DFT results

At the HISS level, a CdZn3Te4(11-20) slab (space group R3m, no. 160) (film 4.4 angstroms in thickness) shows an IP of 6.18 eV.
According to r²SCAN+D4+SOC, the (11-20) surface of LaOH (space group R-3m) (4.0 Å film) has an IP of 4.72 eV.
At the GGA-PBEsol level, a Sr3RuC4(0 1 0) slab (space group C2/m, no. 12) (film 3.7 angstroms in thickness) shows an IP of 1.99 eV.
According to HSE, the (110) surface of GaNbO4 (space group I41md) (7.0 Å film) has an IP of 8.93 eV.